{"formula": "rhombohedral PmCoH6", "sg": "R-3m", "xc": "DFT-r2SCAN", "heat of formation [eV per atom]": -0.42}
{"formula": "CaPb2TeO6", "sg": "P21/c", "xc": "DFT-r2SCAN", "heat of formation [eV per atom]": -1.72}
{"formula": "Ca2Cu3", "sg": "Cmce", "xc": "DFT-r2SCAN", "heat of formation [eV per atom]": -0.10}
{"formula": "H6TeO6", "sg": "P21/c", "observed": "formation enthalpy = -1298.7 kJ/mol (298 K)", "xc": "r2SCAN+rVV10", "heat of formation [eV per atom]": -1.07}
{"formula": "orthorhombic CsPu2Cl7", "sg": "Cmmm", "observed": "CsPu2Cl7 (phase not stated): formation enthalpy = -2399.4 kJ/mol (single crystal, 298.15 K, derived from reaction data)", "xc": "r2SCAN+rVV10", "heat of formation [eV per atom]": -2.46}
{"formula": "tetragonal CaY2Mg", "sg": "P4mm", "xc": "DFT-r2SCAN", "heat of formation [eV per atom]": 0.00}
{"formula": "orthorhombic BaCoSb2", "sg": "Cmcm", "xc": "r2SCAN+rVV10", "heat of formation [eV per atom]": -0.58}
{"formula": "tetragonal lead(II) sulfide", "sg": "I4/mmm", "observed": "PbS (Fm-3m): formation enthalpy = -100.4 kJ/mol (298 K)", "xc": "r2SCAN+rVV10", "heat of formation [eV per atom]": -0.59}
{"formula": "monoclinic Ba5Sr2Au4", "sg": "C2/m", "xc": "DFT-r2SCAN", "heat of formation [eV per atom]": -0.59}
{"formula": "monoclinic Ti2Ta8Ir", "sg": "C2/m", "xc": "DFT-r2SCAN", "heat of formation [eV per atom]": -0.14}
{"formula": "orthorhombic BaZnSe2", "sg": "Pmc2_1", "xc": "r2SCAN+rVV10", "heat of formation [eV per atom]": -1.53}
{"formula": "monoclinic TaNiSe2", "sg": "P2_1/c", "xc": "r2SCAN+rVV10", "heat of formation [eV per atom]": -0.66}